First-principles data

[r²SCAN] CdMnS2 [P3m1]: electrons per atom (filled shells, Cd 4d) = 10, band centre from the valence band top (filled shells, Cd 4d) = -7.83 eV, electrons per atom (filled shells, Mn 3d) = 5.3, band centre from the valence band top (filled shells, Mn 3d) = -2.29 eV, electrons per atom (filled shells, S 3p) = 5.2, band centre from the valence band top (filled shells, S 3p) = -2.51 eV
[r²SCAN+U+rVV10] FrTi₂Br₇ [No. 11]: sizes of spin moments (with spin-orbit coupling, Ti) = 0.84 μB
[r²SCAN] Ni₂PdGe₂ [No. 71]: interband ε2 (3 eV) = 11, interband ε2 (5 eV) = 13
[r²SCAN+SOC] InSbTe₃ [No. 62]: valence spin splitting = 0.00 meV, valence spin splitting coefficient α = 0.00 eV Å, conduction spin splitting = 0.00 meV, conduction spin splitting coefficient α = 0.00 eV Å
[r²SCAN] AgCrSe₂ [No. 194]: mean Bader charge (Ag) = 0.27 e, mean Bader charge (Cr) = 1.28 e, mean Bader charge (Se) = -0.78 e
[r²SCAN] Y₂Ni₂Rh₅Zn [No. 127]: mean Bader charge (Y) = 1.72 e, mean Bader charge (Ni) = -0.22 e, mean Bader charge (Rh) = -0.64 e, mean Bader charge (Zn) = 0.23 e
[r²SCAN] CdZrF₆ [No. 225]: nearest neighbours (Zr–F) = 2.01 Å, nearest neighbours (Cd–F) = 2.22 Å
[r²SCAN+U shifted to the HSE06 gap] SrMnF₆ [No. 163]: refractive index at long wavelengths = 1.55, electronic permittivity = 2.42, refractive index at 589 nm = 1.57, birefringence at long wavelengths = 0.008, birefringence at 589 nm = 0.009, Abbe number = 41
[r²SCAN] YMg14Ni [Amm2]: mean Bader charge (Y) = 1.08 e, mean Bader charge (Ni) = -4.31 e
[r²SCAN+rVV10] C₁₉H₁₅N₃O [No. 2]: distance to the next valence band = 0.02 eV
[r²SCAN+rVV10] C4H5ErN2O7S [P21/c]: electron mass (at 4° from [10−1]) = 9.2 m_e, electron mass (along [101]) = 15 m_e, electron mass (along b) = 26 m_e
[r²SCAN] Y₃Cu [No. 63]: mean Bader basin volume (Y) = 25.8 Å³, mean Bader basin volume (Cu) = 33.4 Å³